Simulation summary

* Zn2RuY (I4/mmm, tetragonal): r2SCAN meta-GGA phonon resistivity ρph perpendicular to c at T = 300 K 16.33 μΩ·cm, ρc (phonon-limited, 300 K) 21.14 μΩ·cm, electron-phonon mass enhancement parameter λ 0.333, electron mean free path at 300 K 8.521 nm
* Al2CuNi (P3m1, trigonal): r2SCAN meta-GGA phonon resistivity ρph perpendicular to c at T = 300 K 7.907 μΩ·cm, ρc (phonon-limited, 300 K) 6.733 μΩ·cm, electron-phonon mass enhancement parameter λ 0.251, electron mean free path at 300 K 14.97 nm
* GaPt2Ti3 (P4/mmm, tetragonal): r2SCAN meta-GGA phonon resistivity ρph perpendicular to c at T = 300 K 33.42 μΩ·cm, ρc (phonon-limited, 300 K) 28.01 μΩ·cm, electron-phonon mass enhancement parameter λ 0.538, electron mean free path at 300 K 3.197 nm
* CuTiSiP (P4/nmm, tetragonal), on the lattice of ZrCuSiP: r2SCAN meta-GGA phonon resistivity ρph perpendicular to c at T = 300 K 25.13 μΩ·cm, ρc (phonon-limited, 300 K) 73.49 μΩ·cm, electron-phonon mass enhancement parameter λ 0.259, electron mean free path at 300 K 8.899 nm
* AgCd2BaSi (I4mm, tetragonal): r2SCAN meta-GGA phonon resistivity ρph perpendicular to c at T = 300 K 23.55 μΩ·cm, ρc (phonon-limited, 300 K) 16.37 μΩ·cm, electron-phonon mass enhancement parameter λ 0.350, electron mean free path at 300 K 9.317 nm
* AuY4La (P4/mmm, tetragonal): r2SCAN meta-GGA (remark: doubtful) phonon resistivity ρph perpendicular to c at T = 300 K 106.2 μΩ·cm, ρc (phonon-limited, 300 K) 124.2 μΩ·cm, electron-phonon mass enhancement parameter λ 1.087, electron mean free path at 300 K 1.350 nm
* ZnAg3Sc2Mg2 (P-4m2, tetragonal): r2SCAN meta-GGA phonon resistivity ρph perpendicular to c at T = 300 K 18.30 μΩ·cm, ρc (phonon-limited, 300 K) 18.10 μΩ·cm, electron-phonon mass enhancement parameter λ 0.353, electron mean free path at 300 K 7.043 nm
* Zn3Cu2 (P-3m1, trigonal), on the lattice of Cu2Al3: DFT (PBEsol) phonon resistivity ρph perpendicular to c at T = 300 K 9.700 μΩ·cm, ρc (phonon-limited, 300 K) 10.57 μΩ·cm, electron-phonon mass enhancement parameter λ 0.627, electron mean free path at 300 K 8.422 nm [experimental value: unstrained Cu0.4Zn0.6 (alloy, γ, I-43m): resistivity 12 μΩ cm (298 K, approximate, read from composition curve)]
* Ag3Cd (P-6m2, hexagonal): DFT (PBEsol) phonon resistivity ρph perpendicular to c at T = 300 K 3.961 μΩ·cm, ρc (phonon-limited, 300 K) 3.210 μΩ·cm, electron-phonon mass enhancement parameter λ 0.244, electron mean free path at 300 K 27.68 nm
* Ta2Ge (I4/mcm, tetragonal): r2SCAN meta-GGA phonon resistivity ρph perpendicular to c at T = 300 K 70.12 μΩ·cm, ρc (phonon-limited, 300 K) 40.55 μΩ·cm, electron-phonon mass enhancement parameter λ 0.671, electron mean free path at 300 K 3.066 nm [experimental value: Ta2Ge (phase not stated): resistivity 330 μΩ cm (298 K)]
* SnAlY6 (P4/mmm, tetragonal): r2SCAN meta-GGA phonon resistivity ρph perpendicular to c at T = 300 K 109.0 μΩ·cm, ρc (phonon-limited, 300 K) 103.5 μΩ·cm, electron-phonon mass enhancement parameter λ 1.293, electron mean free path at 300 K 1.569 nm
* GaY3 (P4/mmm, tetragonal): r2SCAN meta-GGA phonon resistivity ρph perpendicular to c at T = 300 K 85.13 μΩ·cm, ρc (phonon-limited, 300 K) 81.98 μΩ·cm, electron-phonon mass enhancement parameter λ 0.641, electron mean free path at 300 K 2.268 nm
* Mg4CuGa (I422): r2SCAN meta-GGA phonon resistivity ρph perpendicular to c at T = 300 K 9.380 μΩ·cm, ρc (phonon-limited, 300 K) 9.471 μΩ·cm, electron-phonon mass enhancement parameter λ 0.353, electron mean free path at 300 K 13.14 nm
* InLi2 (I4/mmm, tetragonal), on the lattice of Mg2In: r2SCAN meta-GGA phonon resistivity ρph perpendicular to c at T = 300 K 12.08 μΩ·cm, ρc (phonon-limited, 300 K) 27.25 μΩ·cm, electron-phonon mass enhancement parameter λ 0.577, electron mean free path at 300 K 9.136 nm
* SrTi2Pt2 (I4/mmm), on the lattice of SrZr2Pt2: DFT (PBEsol) phonon resistivity ρph perpendicular to c at T = 300 K 21.60 μΩ·cm, ρc (phonon-limited, 300 K) 47.27 μΩ·cm, electron-phonon mass enhancement parameter λ 0.236, electron mean free path at 300 K 7.912 nm
* Cd2Sr2SiGe (P4mm, tetragonal), on the lattice of Sr2Mg2SiGe: DFT (PBEsol) (remark: doubtful) phonon resistivity ρph perpendicular to c at T = 300 K 52.66 μΩ·cm, ρc (phonon-limited, 300 K) 291.1 μΩ·cm, electron-phonon mass enhancement parameter λ 0.240, electron mean free path at 300 K 8.985 nm